Calculated properties

crystal  symmetry  case  theory  remark  result
gas-phase dissociation GeMe3(tBu) → GeMe2(tBu) + CH3  -  -  ωB97M-V//ωB97X-D3(BJ)  not checked against measurements  energy required to break the bond at T = 0 K 3.44 eV
HfO₂ (monoclinic, (010) orientation) between TiN(001) electrode layers  -  O atom (bonded to 1 Ti at 1.79 Å and 1 Hf at 1.99 Å with an angle of 148°; bonded to the added Ti; 4.2 Å into the monoclinic HfO2(010) from the electrode's outer plane) at Ti on Hf's site (3.3 Å into the monoclinic HfO2(010) from the electrode's outer plane) in a stack  r2SCAN ΔSCF  atoms' shifts narrowly missed their lab check; one small model of the interface; the stack has a lower, rebuilt form; includes a wider rearrangement of the stack  O 1s core-level shift relative to the same atom in the defect-free structure 0.17 eV
Rh2P  Fm-3m  -  DFT (PBEsol)  not checked against measurements  ρλ at constant λ 9.52 ×10⁻¹⁶ Ω m²
H interstitial near the SiO₂/4H-SiC(11̄00) interface  -  2.9 Å into the 4H-SiC from interface 1, bonded to 1 C + 1 Si at charge +1, bonded to 3 Si at charge -1  HSE06 hybrid DFT  one site in one model; its depth differs with its charge; this method missed its lab check  Hubbard U of the defect level, U_eff, with q = 0 as the middle charge state -1.15 eV
gaseous LaF2  -  name: lanthanum difluoride  CCSD(T)//ωB97X-D3(BJ)  not checked against measurements  vertical EA 1.13 eV
amorphous phase of InGaZnO₄ (3 K/ps quench)  -  O atom (bonded to 1 In, 2 Ga and 1 Zn at 1.93 to 2.40 Å), pristine structure from quench run 4  HSE06 on r2SCAN geometries  such values missed their lab check; a learned potential made the glass  electric quadrupole coupling constant C_Q of the O-17 nucleus -2.76 MHz
solid In(C7H13N2)(Me)2 (C7H13N2 has SMILES CN=C(C)C=C(C)[N-]C)  -  molecular crystal, space group P21212, hypothetical packing copied from the Al analogue  rev-vdW-DF2  the real compound may be bridged, and far less volatile  average indium–nitrogen bond length 2.199 Å; average indium–carbon bond length 2.181 Å; nearest H–H distance between neighbouring molecules 2.15 Å; nearest C–C distance between neighbouring molecules 3.49 Å; nearest C–H distance between neighboring molecules 2.92 Å
an O vacancy with added 2 H near the interface of amorphous HfO2 on amorphous SiO2  -  0.3 Å into the amorphous HfO2 from interface 1  r2SCAN meta-GGA  one site in one model; one charge is only metastable; the glass itself may hold the carrier; the passivant doesn't stay bonded at the defect; the same calculation in HSE06 missed its lab check  Fermi level above the amorphous HfO₂ VBM at which charge states +3 and +2 have equal formation energy -0.43 eV
dissociation of adsorbed C₂H₂ into adsorbed CHC and H on Al/Ni-terminated NiAl(110) with 12.8 preadsorbed Al atoms per nm²  -  0.94 nm² surface supercell  optB88-vdW//rev-vdW-DF2  the same calculation in rev-vdW-DF2 missed its lab check on clean surfaces' barriers; an adsorbed state may be short-lived; the barrier may be too high, as the path starts above the reactants' lowest state  ETS − E(separately adsorbed products) 0.73 eV
isolated system of one neutral beryllium atom and one neutral chromium atom  -  spin-polarized (unrestricted), lowest state found  scalar-relativistic r2SCAN  -  expectation value of the total spin-squared operator S² at r = 0.3 Å 1.00; expectation value of the total spin-squared operator S² at r = 0.35 Å 2.01; expectation value of the total spin-squared operator S² at r = 0.4 Å 1.00; expectation value of the total spin-squared operator S² at r = 0.45 Å 1.00; expectation value of the total spin-squared operator S² at r = 0.5 Å 1.00; expectation value of the total spin-squared operator S² at r = 0.6 Å 1.00
α-cristobalite SiO₂(101) slab bearing 4.9 single silanols (≡Si-OH) per square nanometer of surface  -  band of the O-H stretch of weakly hydrogen-bonded OH bonded to Hf and Si (one mode per cell) at the reacting site after the step O-HfCl3* + H2S → O-HfCl2(SH)* + HCl (earlier: HfCl4 binds at O-H and loses Cl as HCl), 1.6 nm² supercell  r2SCAN+rVV10  such values missed their lab check in r2SCAN+rVV10; the product may have lower forms; rough for a hydrogen-bonded group  anharmonic frequency (Morse estimate) 3394 cm-1
free-standing (101) slab of polar orthorhombic (Pca21) HfO₂ with 8 cation layers  -  polarization along c, per 36 Å² cell: 3 H₂O on each side, 1 H⁺ removed from the positive side and added to the negative side  r2SCAN+rVV10  not checked against measurements  cation-plane spacing d(1–2), numbered inwards from the face at the positive end of the polarisation 1.696 Å; cation-plane spacing d(2–3), numbered inwards from the face at the positive end of the polarisation 1.860 Å; cation-plane spacing d(3–4), numbered inwards from the face at the positive end of the polarisation 1.813 Å; cation-plane spacing d(4–5), numbered inwards from the face at the positive end of the polarisation 1.806 Å; cation-plane spacing d(5–6), numbered inwards from the face at the positive end of the polarisation 1.813 Å; cation-plane spacing d(6–7), numbered inwards from the face at the positive end of the polarisation 1.820 Å